r2SCAN+rVV10 run on polar orthorhombic (Pca21) HfO2 with Sr on 6.25% of the cation sites and compensating vacancies on 3.12% of the O sites, (001) film, -2% biaxial strain, Hf30Sr2O62 SQS cell, homogeneous polarization switching via the tetragonal phase (remark: not checked against measurements; the tetragonal structure is distorted) finished: ΔEsw (switching barrier) = 80.8 meV per formula unit, E_reversed − E_initial (dopants fixed in place) = 80.2 meV per formula unit, spontaneous polarisation along c, taken as half the switched charge = 45.6 μC/cm²
HSE06 run on all-amorphous Hf0.5Zr0.5O2-on-SiO2 stack, Zr atom (bonded to 5 O at 1.88 to 2.31 Å; 4.2 Å from the defect's centre; 2.0 Å into the amorphous Hf0.5Zr0.5O2 from the interface) at an O vacancy (charge +2; 5.6 Å into the amorphous Hf0.5Zr0.5O2 from the interface) in a stack (remark: one small model of the interface; includes a wider rearrangement of the stack) finished: net charge on Zr from ground-state IAO population analysis = 1.60 e
HSE06 run on silicon (Si), complex formed by substitutional Au and substitutional Te, ground-state configuration in each charge state finished: defect relaxation volume in charge state -1 at EF = E_VBM = 15.9 Å³, relaxation volume in charge state -1 with the Fermi level at the conduction band minimum = 18.7 Å³, dΔE_f/dε for (001) in-plane biaxial strain (positive in tension), q = -1, εF = 0 at the VBM = -122 meV/%, minimum ∂E_form/∂ε over orientations, uniaxial tension along [110] with lateral relaxation, charge state -1, Fermi level at Ev = -63 meV/%, formation energy change per unit tensile strain under [110] uniaxial stress, highest value over orientations, q = -1, EF at the valence band maximum = -51 meV/%
CCSD(T)//ωB97X-D3(BJ) run on gaseous CoF(CO)3, name: tricarbonylfluorocobalt (remark: not checked against measurements; a ground state's spin is unsure) finished: IP_vert = 8.87 eV, EA_vert = 0.98 eV
r²SCAN run on oxygen vacancy near the a-ZrO2/a-SiO2 interface, d = 1.4 Å from interface 2 into a-SiO2, first shell 2 Si / 1 Zr (remark: one site in one model; the same calculation in HSE06 missed its lab check) finished: U_eff (q = +1) = -0.95 eV
PBE0-D3(BJ) on r2SCAN+rVV10 geometries run on SiBCN (amorphous, 8 at% H, model formula Si28B24N54C8H10), one Xe atom, at one cell's bottleneck, in a ring of 8 Si, 3 B and 11 N atoms, centred 1.71 Å from the nearest atom of the undisturbed glass, closest contact Xe to H 2.51 Å (remark: not checked against measurements; the glass is a bond-switching model) finished: overall permeation barrier along the optimal minimum-energy path (MEP) through the glass, referenced to the isolated gas species = 3.01 eV
r²SCAN run on amorphous In-Ga-Zn-O (In:Ga:Zn = 3:2:1), In atom (bonded to 6 O; 3.54 Å from the defect) at an O vacancy (charge +2; the missing O was bonded to 2 In and 1 Ga; nearest metals Ga at 2.1 Å, In at 2.4 Å, In at 2.4 Å, In at 3.5 Å and Ga at 3.7 Å) (remark: such values missed their lab check, which had only other elements; a learned potential made the glass) finished: indium-115 quadrupolar coupling C_Q = -222 MHz, EFG asymmetry parameter η = 0.12
DD-PBE0 on HSE06 geometries run on bixbyite yttrium oxide, Al incorporated on the Y sublattice, charge -1, spin 1/2, on the Y site with 6 O at a mean 2.28 Å, about C1 symmetry, nucleus: Al with 4 O at 1.85 to 1.89 Å, part of the defect, 3.64 Å from the atom with the most spin finished: ²⁷Al quadrupolar coupling constant = -4.63 MHz, integrated spin magnetization in the atom's Voronoi volume = 0.004 electrons
harmonic transition-state theory on r2SCAN+rVV10//rev-vdW-DF2 run on the reaction Al(C2H5)3* → Al(C2H5)2* + C2H5* on Al/Ni-terminated NiAl(110) precovered with 1.2 iPr-amd per nm², 1.64 nm² cell, iPr-amd: N,N'-diisopropylacetamidinate (remark: the same calculation in rev-vdW-DF2 missed its lab check on clean surfaces' barriers; an earlier saddle may be higher; may be too fast, as any rise to the separated fragments isn't counted) finished: log10 of the reactive uptake coefficient at 300 °C, excluding site blocking by the layer = -1.5
HSE06-D3(BJ)//r2SCAN+rVV10 run on α-cristobalite SiO2(101) surface with 4.9 single silanol groups/nm², reaction O-SiH2I* + OH → O-SiHI* + H2O (hydrogen abstraction by a radical; following O-H* + SiH2I2 → O-SiH2I* + HI; the grafted Si is bonded to one O of the surface), simulation box cross-sectional area: 1.63 nm2 (remark: not checked against measurements; no other adsorption site was searched) finished: ΔE_ads of the pre-reaction complex (negative when bound) = -0.34 eV
r²SCAN run on Ti2AlN [P63/mmc], MAX phase, (0001)[1-100] shear, other stresses relaxed finished: strain perpendicular to the slip plane at a shear strain of 1.4% = 0.0 %, strain perpendicular to the slip plane at a shear strain of 3.5% = 0.1 %, strain perpendicular to the slip plane at a shear strain of 7% = 0.6 %, strain perpendicular to the slip plane at a shear strain of 10.5% = 1.2 %, strain perpendicular to the slip plane at a shear strain of 12.2% = 1.5 %, strain perpendicular to the slip plane at a shear strain of 12.7% = 1.6 %
ωB97M-V/SMD//B3LYP-D4 run on Sn-O bond breaking by HCl(aq) in SnO modeled as a Sn(OH)-OSnOH cluster, route starting with metal binding of the new group, in 1 M pre-associated etchant with 3 extra explicit solvent waters (remark: this method missed its lab check; rough, as its top isn't a saddle; the metal has fewer neighbors than in many solids, so may react far more easily than its film; the metal may hold too few waters; ωB97M-V's barriers on metals are below measured ones; forms with a further bridge, which can be much lower, were left out) finished: gas-phase electronic contribution to ΔG‡ at 25 °C = 40.0 kJ mol⁻¹, ΔΔG‡_solv (continuum model, 25 °C) = -3.9 kJ mol⁻¹, zero-point correction to the Gibbs free energy barrier at 25 °C = -11.5 kJ mol⁻¹, thermal enthalpy term in the activation free energy at 25 °C = 1.3 kJ mol⁻¹, −TΔS‡ at 25 °C = -4.2 kJ mol⁻¹
r2SCAN+rVV10 on rev-vdW-DF2 geometries run on bare hexagonal La2O3(0001), ordered monolayer of the carboxylic acid C5H10O2 (R-COOH → RCOO* + H*, R = butyl, H* on a surface anion) (remark: this kind of calculation missed its lab check; at one density or more, includes a rearrangement of the surface) finished: most stable coverage by energy per molecule (among 2.99, 3.74 and 4.99) = 3.74 molecules/nm²
PBEsol run on tantalum (Ta) [Im-3m], Rh randomly substituted for Ta, 12.0 defects per 100 lattice sites finished: minimum interatomic distance r_min for Rh-Rh pairs = 2.82 Å, closest Rh···Ta contact = 2.67 Å, minimum interatomic distance r_min for Ta-Ta pairs = 2.70 Å
PBEsol on HSE06 geometries run on hafnium silicate (HfSiO4) [I41/amd], Y incorporated on the Hf sublattice, charge 0, spin 1/2, about C1 symmetry, nucleus: Hf with 8 O at 2.04 to 2.29 Å, 2.11 Å from the atom with the most spin (remark: the defect's images may have set the spin's place; the isotropic part lacks core polarization) finished: isotropic hyperfine coupling constant of ¹⁷⁷Hf = -11.6 MHz, axial part (A∥ − A_iso)/2 of the ¹⁷⁷Hf hyperfine tensor = -0.43 MHz
r2SCAN+rVV10 run on amorphous Si2N2O with 1.7 NH2, 3.4 OH and 3.4 NH per nm², etch step (*NH)(*O)Si(OH)2 + H2O(g) → (*O)Si(OH)3 + *NH2 (H2O breaking the Si-N back bond; once the site has reacted with 1 H2O), at the Si that starts bonded to O at 1.62, O at 1.63, O at 1.66 and N at 1.71 Å, whose 1.71 Å bond breaks, 1.18 nm² cell (remark: its edge-sharing tetrahedra may be unusually reactive; one patch of a glass that a learned potential made; one site of one small amorphous model; the surface is metastable, as it has a lower form) finished: ΔZPE of reaction, from isolated reactants to product = 0.15 eV
r²SCAN run on amorphous In-Ga-Zn oxide (In:Ga:Zn = 10:1:1), O atom (bonded to 4 In; 3.43 Å from the defect) at an O vacancy (charge +2; the missing O was bonded to 3 In; nearest metals In at 1.8 Å, In at 2.4 Å, In at 2.5 Å, In at 3.2 Å and In at 3.3 Å) (remark: not checked against measurements; a learned potential made the glass; without the cell's charged background, about 0.2 eV higher per unit of positive charge; with the core hole its sign may differ) finished: initial-state O 1s core-level binding energy shift relative to the O average in the defect-free film = 0.53 eV, initial-state O 1s core-level shift (CLS) from the same atom's binding energy in the pristine structure = -0.12 eV
HSE06 (relaxed in HSE06) run on an O vacancy in amorphous In-Nb oxide (In:Nb = 5:1), mean over sites (remark: a learned potential made the glass; not checked against measurements) finished: lowest single-hop migration barrier of the vacancy in charge state +2 = 0.55 eV
r2SCAN+rVV10 run on a single Sn adatom at a B step (with a triangular microfacet) of Zn(0001) (remark: this method missed its lab check on metal adatoms) finished: adsorption energy at the step foot, relative to the free atom (negative = bound) = -3.487 eV
G0W0@ωB97X-D3(BJ)//ωB97X-D3(BJ) run on gaseous Rh(hfac)(C2H4)2, name: bis(ethylene)(hexafluoroacetylacetonato)rhodium (remark: not checked against measurements) finished: binding energy of occupied level 1, counted from the highest, with levels of like energy grouped = 8.2 eV, binding energy of occupied level 2, counted from the highest, with levels of like energy grouped = 9.0 eV, binding energy of occupied level 3, counted from the highest, with levels of like energy grouped = 9.1 eV, binding energy of occupied level 4, counted from the highest, with levels of like energy grouped = 9.3 eV, binding energy of occupied level 5, counted from the highest, with levels of like energy grouped = 9.9 eV, binding energy of occupied level 6, counted from the highest, with levels of like energy grouped = 10.5 eV
harmonic transition-state theory on r2SCAN+rVV10//rev-vdW-DF2 run on CO2* → CO* + O* on Si/Ti-terminated Ti5Si3(0001) (remark: the same calculation in rev-vdW-DF2 missed its lab check on barriers; run without spin, with rev-vdW-DF2's change with spin added; the program warned about an electronic state; the saddle is mainly another motion than the bond's breaking) finished: log10 kf(200 °C) in s⁻¹ = 7.2, log10 kf(300 °C) in s⁻¹ = 8.1, log10 kf(400 °C) in s⁻¹ = 8.8, common logarithm of the reaction probability per molecule striking the surface from the gas at 300 °C = 0.0
rev-vdW-DF2 run on SiH3N(CH3)2 adsorbed on Si-terminated PtSi(011) (axes b < a < c) precovered with 3.8 CH3 per nm², 1.58 nm² cell (remark: this method missed its lab check on clean surfaces) finished: adsorption energy ΔE_ads (exothermic negative) = -1.04 eV, adsorption energy difference from the bare surface (positive if weaker) = 0.35 eV
PBE0-D3(BJ) on r2SCAN+rVV10 geometries run on amorphous Ta2O5, reaction Ta-O + HBr → Ta-Br + H-O of one molecule with one Ta-O bond, at one 1.9 Å bond picked for a low transition state and for a low product, with the attacked Ta bonded to 5 O, and the leaving O to 2 Ta at an angle of 147° to the bond (remark: a learned potential made the glass) finished: computed E_LUMO − E_HOMO at Γ for the starting cell without the molecule = 5.48 eV, computed Eg(Γ) of the cell in the reactant complex = 5.37 eV
DD-PBE0 on HSE06 geometries run on aluminum nitride (AlN), complex formed by Ga incorporated on the Al sublattice and a vacancy on the N sublattice, charge +2, spin 1/2, about Cs symmetry, nucleus: Al with 3 N at 1.83 to 1.84 Å, 3.39 Å from the atom with the most spin, mean of 2 alike finished: ²⁷Al quadrupolar coupling constant = 24.9 MHz, integrated spin magnetization in the atom's Voronoi volume = 0.184 electrons
r2SCAN on HSE06 geometries run on beta-gallium oxide, Se incorporated on the O sublattice, S = 1/2 center of charge +1 and roughly C1 symmetry, on the O site coordinated by 3 Ga at 1.91 Å on average (remark: this charge is never the stable one) finished: total spin population on the Ga atoms = 0.04 electrons, total spin population on the O atoms = 0.43 electrons, total spin population on the Se atoms = 0.52 electrons
HSE06-D3(BJ)//r2SCAN+rVV10 run on fluorinated monoclinic ZrO2(-111), with 18.0 F per nm², reaction Zr(CH3COO)* + 3 F* → Zr vacancy + ZrF3(CH3COO)(g) at a top Zr atom (originally bonded to 6 F; already out on the surface, 6.4 Å from its lattice site), in a rebuilt form of the surface, 1.33 nm² cell (remark: not checked against measurements; the surface has many rebuilt forms, and lower ones may exist; the surface is metastable, as it has a lower form) finished: etch product desorption energy = 3.16 eV
optB88-vdW on rev-vdW-DF2 geometries run on uncoated TiN(100) substrate, ordered monolayer of the phosphonic acid C6H6F9O3P (R-PO(OH)2 → RPO3H* + ½ H2, R = 1H,1H,2H,2H-perfluorohexyl), molecules packed at 2.8 per nm², 1 to a cell (remark: this kind of calculation missed its lab check; such changes were mostly too negative; noisy by about 0.05 eV) finished: work function change upon coating = 0.54 eV
G0W0@ωB97X-D3(BJ)//ωB97X-D3(BJ) run on gaseous InH2(OH2), name: aquadihydridoindium (remark: not checked against measurements) finished: binding energy of occupied level 1, counted from the highest, with levels of like energy grouped = 7.0 eV, binding energy of occupied level 2, counted from the highest, with levels of like energy grouped = 9.8 eV, binding energy of occupied level 3, counted from the highest, with levels of like energy grouped = 10.3 eV, binding energy of occupied level 4, counted from the highest, with levels of like energy grouped = 12.3 eV, binding energy of occupied level 5, counted from the highest, with levels of like energy grouped = 12.8 eV, binding energy of occupied level 6, counted from the highest, with levels of like energy grouped = 14.5 eV
r2SCAN ΔSCF on r2SCAN+rVV10 geometries run on bare Pt(111) slab, C atom (in C4H10AlO; bonded to 3 H and Al) of the adsorbed product of the step AlMe2(OiPr) → AlMe(OiPr)* + Me*, coverage = 0.94/nm2 (remark: not checked against measurements; the program warned about the relaxation's electronic state; the product may have lower forms) finished: C 1s core-level shift vs. C bonded to 3 H and Al in gaseous AlMe2(OiPr) (adsorbate-free surface work function added) = -0.91 eV, initial-state part of the C 1s shift (relative to C bonded to 3 H and Al in gaseous AlMe2(OiPr), after adding the adsorbate-free surface's work function) = 1.10 eV, final-state (screening) part of the C 1s shift (relative to C bonded to 3 H and Al in gaseous AlMe2(OiPr), after adding the adsorbate-free surface's work function) = -2.01 eV
rev-vdW-DF2 run on reaction HfCpCl3(g) + 2 SiH3Cl(g) → HfSi(s) + 1/2 CpH(g) + SiCl2(g) + 5/4 C2H4(g) + 3 HCl(g) (remark: this method missed its lab check, putting depositions too far uphill) finished: ΔE_elec of reaction = 5.00 eV, ΔrG at 200 °C, pi = 1 bar for every gas = 3.25 eV, ΔrG at 300 °C, pi = 1 bar for every gas = 2.87 eV, ΔrG at 400 °C, pi = 1 bar for every gas = 2.50 eV
r²SCAN run on amorphous In-Ga-Zn-O (In:Ga:Zn = 5:1:6), O atom (bonded to 4 Zn at 1.95 to 2.07 Å), defect-free, melt-quenched sample 5 (remark: such values missed their lab check; a learned potential made the glass) finished: electric quadrupole coupling constant C_Q of the O-17 nucleus = 2.05 MHz, EFG asymmetry parameter η = 0.56
r2SCAN + Landauer transport run on Si at the Σ = 5 (310)[001] symmetric tilt grain boundary in bcc W, interstitial segregant, 1.26 atoms/nm² of boundary (remark: this method missed its lab check on pure metals' clean boundaries; may not be converged) finished: ΔγGB (specific resistance change from the clean GB) = 0 fΩ m², specific resistance = 1.14 fΩ m², electron reflection coefficient R (mean) = 49.7 %, Landauer G/A = 0.4376 ×10¹⁵ S/m²